{"compound": "CsCl2", "space_group": "I4/mmm, tetragonal", "system": "strontium-for-cesium substitution, 1 of 10 replaced", "method": "B1WC", "calculated largest spacing between adjacent energy levels near the Fermi level [eV]": 2.233, "calculated energy gap between occupied and unoccupied states [eV]": 2.233, "net spin magnetisation per cell [Bohr magnetons]": 1, "max. atomic spin moment ms [Bohr magnetons]": 0.393}
{"compound": "La2Pd5PtSi", "space_group": "Cm, monoclinic", "method": "DFT (PBEsol)", "volume per atom [Å³/atom]": 18.1}
{"compound": "(110) HfRuCoAl surface", "space_group": "F-43m, cubic", "system": "4.3 Å slab", "method": "HSE06 hybrid DFT", "calculated Eg [eV]": 0.00}
{"compound": "InMnF3", "space_group": "C2/m, monoclinic", "method": "MACE-MPA-0 (machine-learned potential)", "remark": "not the ground state; without LO-TO splitting", "highest-frequency Γ mode without LO–TO splitting [1/cm]": 376}
{"compound": "Ti2PBi", "space_group": "P63/mmc", "system": "(11-20) surface, 5.4 Å film", "method": "DFT (PBEsol)", "workfunction [eV]": 4.26}
{"compound": "MgPd2Ag", "space_group": "P4/mmm", "system": "Li substituting for Pd, 1 in 16", "method": "r2SCAN meta-GGA", "remark": "doubtful: the average over energy may be far from the value at the Fermi level itself, and can even change the other way", "electronic DOS in a window of about ±0.4 eV centered on the Fermi energy [states/eV per atom]": 0.275}
{"compound": "Ti3CuAl8", "space_group": "Imm2, orthorhombic", "system": "neutral aluminum-site vacancy (site 7 of 8), 24-atom simulation cell", "method": "r2SCAN meta-GGA", "electronic DOS in a window of about ±0.4 eV centered on the Fermi energy [states/eV per atom]": 0.471}
{"compound": "CdSnCl6", "space_group": "R-3, rhombohedral", "method": "HSE12", "calculated lowest direct band-gap energy E_dir [eV]": 3.730}